Task: estimate the DFT-r2SCAN result for amorphous Zr0.7Si0.3O1.71N0.19 on GaN (remark: a learned potential made the glass).
Answer: insulator density 4.301 g/cm³ and insulator's optical permittivity 3.840

Task: estimate the DFT-r2SCAN result for the interface between a-Sn₀.₉La₀.₁O₁.₉₅ and SiGe (remark: a learned potential made the glass; this method failed its lab check).
Answer: insulator density 6.158 g/cm³ and insulator's optical permittivity 3.995

Task: estimate the DFT-r2SCAN result for the interface between a-Hf₀.₈Si₀.₂O₂ and InGaAs₂ (remark: a learned potential made the glass; this method failed its lab check).
Answer: insulator density 7.285 g/cm³ and insulator's optical permittivity 3.510

Q: What does DFT-r2SCAN give for amorphous Nb0.5Ti0.5O1.37N0.59 on GaN (remark: a learned potential made the glass)?
A: The insulator density is 4.239 g/cm³ and the insulator's optical permittivity is 6.501.

Task: estimate the DFT-r2SCAN result for the interface between a-Nd₂O₃ and single-layer MoSe₂ (remark: a learned potential made the glass; this method failed its lab check).
Answer: insulator density 6.466 g/cm³ and insulator's optical permittivity 4.085

Task: estimate the DFT-r2SCAN result for the interface between a-Dy₀.₇Ga₀.₃O₁.₅ and GaN (remark: a learned potential made the glass).
Answer: insulator density 7.317 g/cm³ and insulator's optical permittivity 3.644

Task: estimate the DFT-r2SCAN result for amorphous Hf0.7Y0.3O1.85 on GaN (remark: a learned potential made the glass).
Answer: insulator density 7.863 g/cm³ and insulator's optical permittivity 4.006

Task: estimate the DFT-r2SCAN result for amorphous Zr1O1.45N0.36 on monolayer WSe2 (remark: a learned potential made the glass; this method failed its lab check).
Answer: insulator density 5.311 g/cm³ and insulator's optical permittivity 5.245

Task: estimate the DFT-r2SCAN result for the interface between a-Si₀.₈Nb₀.₂O₂.₁ and 4H-SiC (remark: a learned potential made the glass).
Answer: insulator density 2.675 g/cm³ and insulator's optical permittivity 2.501

Q: What does DFT-r2SCAN give for the interface between a-Hf₀.₈Al₀.₂O₁.₃₈N₀.₃₅ and single-layer WSe₂ (remark: a learned potential made the glass; this method failed its lab check)?
A: The insulator density is 8.332 g/cm³ and the insulator's optical permittivity is 4.436.

Task: estimate the DFT-r2SCAN result for the interface between a-B₀.₉Si₀.₁O₁.₅₅ and GaN (remark: a learned potential made the glass).
Answer: insulator density 1.567 g/cm³ and insulator's optical permittivity 1.916

Q: What does DFT-r2SCAN give for the interface between a-Mg₀.₆Hf₀.₄O₁.₄ and SiGe (remark: a learned potential made the glass; this method failed its lab check)?
A: The insulator density is 6.130 g/cm³ and the insulator's optical permittivity is 3.437.

Q: What does DFT-r2SCAN give for amorphous Y0.8Be0.2O1.4 on Si (remark: a learned potential made the glass; this method failed its lab check)?
A: The insulator density is 4.808 g/cm³ and the insulator's optical permittivity is 3.710.

Task: estimate the DFT-r2SCAN result for the interface between a-Y₀.₉Ge₀.₁O₁.₅₅ and SiGe₃ (remark: a learned potential made the glass; this method failed its lab check).
Answer: insulator density 4.911 g/cm³ and insulator's optical permittivity 3.689

Q: What does DFT-r2SCAN give for the interface between a-Be₀.₉Si₀.₁O₁.₁ and single-layer WS₂ (remark: a learned potential made the glass; this method failed its lab check)?
A: The insulator density is 2.351 g/cm³ and the insulator's optical permittivity is 2.562.

Task: estimate the DFT-r2SCAN result for the interface between a-Hf₀.₈Er₀.₂O₁.₉ and GaN (remark: a learned potential made the glass).
Answer: insulator density 8.963 g/cm³ and insulator's optical permittivity 4.051

Q: What does DFT-r2SCAN give for the interface between a-Hf₀.₉Mg₀.₁O₁.₉ and SiGe₃ (remark: a learned potential made the glass; this method failed its lab check)?
A: The insulator density is 8.674 g/cm³ and the insulator's optical permittivity is 4.077.

Task: estimate the DFT-r2SCAN result for amorphous Hf0.7Ga0.3O1.85 on 4H-SiC (remark: a learned potential made the glass).
Answer: insulator density 7.637 g/cm³ and insulator's optical permittivity 3.803

Task: estimate the DFT-r2SCAN result for amorphous Ta0.8Ba0.2O2.2 on SiGe3 (remark: a learned potential made the glass; this method failed its lab check).
Answer: insulator density 6.720 g/cm³ and insulator's optical permittivity 3.688

Q: What does DFT-r2SCAN give for the interface between a-Sc₂Ti₂O₇ and GaN (remark: a learned potential made the glass)?
A: The insulator density is 3.441 g/cm³ and the insulator's optical permittivity is 4.305.

Task: estimate the DFT-r2SCAN result for the interface between a-Si₀.₇Zr₀.₃O₁.₄₅N₀.₃₆ and InP (remark: a learned potential made the glass; this method failed its lab check).
Answer: insulator density 3.084 g/cm³ and insulator's optical permittivity 2.975

Task: estimate the DFT-r2SCAN result for the interface between a-Ta₀.₈Zr₀.₂O₂.₄ and Ga₂AsP (remark: a learned potential made the glass; this method failed its lab check).
Answer: insulator density 6.543 g/cm³ and insulator's optical permittivity 3.998

Task: estimate the DFT-r2SCAN result for the interface between a-Al₀.₆Ga₀.₄O₀.₉₁N₀.₃₉ and GaN (remark: a learned potential made the glass).
Answer: insulator density 3.879 g/cm³ and insulator's optical permittivity 3.524

Q: What does DFT-r2SCAN give for amorphous P0.8Al0.2O1.67N0.42 on GaN (remark: a learned potential made the glass)?
A: The insulator density is 2.141 g/cm³ and the insulator's optical permittivity is 2.234.

Q: What does DFT-r2SCAN give for the interface between a-Ti₀.₆Ba₀.₄O₁.₆ and GaN (remark: a learned potential made the glass)?
A: The insulator density is 4.185 g/cm³ and the insulator's optical permittivity is 3.694.

Task: estimate the DFT-r2SCAN result for the interface between a-Hf₀.₉Sc₀.₁O₁.₉₅ and InSb (remark: a learned potential made the glass; this method failed its lab check).
Answer: insulator density 8.464 g/cm³ and insulator's optical permittivity 4.087

Task: estimate the DFT-r2SCAN result for the interface between a-La₀.₉Si₀.₁O₁.₁₃N₀.₂₈ and GaN (remark: a learned potential made the glass).
Answer: insulator density 5.769 g/cm³ and insulator's optical permittivity 4.532

Q: What does DFT-r2SCAN give for the interface between a-Zr₀.₉Sc₀.₁O₁.₉₅ and GaN (remark: a learned potential made the glass)?
A: The insulator density is 5.049 g/cm³ and the insulator's optical permittivity is 4.449.

Q: What does DFT-r2SCAN give for amorphous Ta0.8La0.2O1.97N0.22 on monolayer WSe2 (remark: a learned potential made the glass; this method failed its lab check)?
A: The insulator density is 7.206 g/cm³ and the insulator's optical permittivity is 4.262.

Task: estimate the DFT-r2SCAN result for the interface between a-Ge₀.₉Ta₀.₁O₂.₀₅ and GaN (remark: a learned potential made the glass).
Answer: insulator density 3.858 g/cm³ and insulator's optical permittivity 2.632

Q: What does DFT-r2SCAN give for the interface between a-Hf₀.₈Mg₀.₂O₁.₃₁N₀.₃₃ and GaN (remark: a learned potential made the glass)?
A: The insulator density is 8.489 g/cm³ and the insulator's optical permittivity is 4.577.

Q: What does DFT-r2SCAN give for the interface between a-HfO₁.₇₁N₀.₁₉ and Si (remark: a learned potential made the glass; this method failed its lab check)?
A: The insulator density is 9.211 g/cm³ and the insulator's optical permittivity is 4.431.